DFT results

[RPBE] YNi4Si(110) surface (Cmmm, #65): H adsorption energy (RPBE) = -0.81 eV, S adsorption energy (RPBE) = -2.95 eV, hydrogen adsorption energy minus sulfur adsorption energy calculated with the RPBE functional = 2.14 eV
[r2SCAN+rVV10] TlBiTe2 (R-3m, #166): volume = 34.7 Å³/atom